{"formula": "trigonal CoO6PbRu", "sg": "P312", "xc": "CHGNet 0.3.0 (machine-learned potential)", "lowest ω_opt(Γ) (< 0 if imaginary) [cm⁻¹]": 25.32}
{"formula": "Mg4Rh2Ag3", "sg": "P-3m1", "xc": "PBEsol", "lowest ω_opt(Γ) (< 0 if imaginary) [cm⁻¹]": 70.77}
{"formula": "Ni4Cu3", "sg": "I4/mmm", "xc": "EAM (force field)", "lowest ω_opt(Γ) (< 0 if imaginary) [cm⁻¹]": 83.57}
{"formula": "CoIn6Bi2", "sg": "P-62m", "xc": "MACE-MPA-0 (machine-learned potential)", "lowest ω_opt(Γ) (< 0 if imaginary) [cm⁻¹]": 26.41}
{"formula": "trigonal Cu2Ga2MgSc", "sg": "P-3m1", "xc": "PET-OMat-S (machine-learned potential)", "lowest ω_opt(Γ) (< 0 if imaginary) [cm⁻¹]": 66.03}
{"formula": "monoclinic MoN2Ti3", "sg": "C2/m", "xc": "PBEsol", "lowest ω_opt(Γ) (< 0 if imaginary) [cm⁻¹]": 102.8}
{"formula": "tetragonal AsLa2Te", "sg": "P4/mmm", "xc": "PBEsol", "lowest ω_opt(Γ) (< 0 if imaginary) [cm⁻¹]": 62.48}
{"formula": "monoclinic Ba2CaO6Ta", "sg": "C2/m", "xc": "SevenNet-l3i5 (machine-learned potential)", "lowest ω_opt(Γ) (< 0 if imaginary) [cm⁻¹]": 51.22}
{"formula": "rhombohedral InSTi2", "sg": "R3m", "xc": "PET-OMAD-S (machine-learned potential)", "lowest ω_opt(Γ) (< 0 if imaginary) [cm⁻¹]": 91.10}
{"formula": "tetragonal C3Si2Ta", "sg": "I-4m2", "xc": "PBEsol", "lowest ω_opt(Γ) (< 0 if imaginary) [cm⁻¹]": 144.9}
{"formula": "SrHfB2C2", "sg": "P-3m1", "xc": "PBEsol", "lowest ω_opt(Γ) (< 0 if imaginary) [cm⁻¹]": 133.6}
{"formula": "rhombohedral As3Ga4InN2", "sg": "R3m", "xc": "PBEsol", "lowest ω_opt(Γ) (< 0 if imaginary) [cm⁻¹]": 30.70}
{"formula": "YInV2O8", "sg": "I-4m2", "xc": "PET-MAD-S 1.6 (machine-learned potential)", "lowest ω_opt(Γ) (< 0 if imaginary) [cm⁻¹]": 70.21}
{"formula": "orthorhombic Ca3InN3", "sg": "Cmcm", "xc": "PBEsol", "lowest ω_opt(Γ) (< 0 if imaginary) [cm⁻¹]": 102.1}
{"formula": "rhombohedral PSYZn", "sg": "R-3m", "xc": "rev-vdW-DF2", "lowest ω_opt(Γ) (< 0 if imaginary) [cm⁻¹]": 44.09}
{"formula": "orthorhombic Al6NbTi5", "sg": "Immm", "xc": "PET-OMat-S (machine-learned potential)", "lowest ω_opt(Γ) (< 0 if imaginary) [cm⁻¹]": 87.54}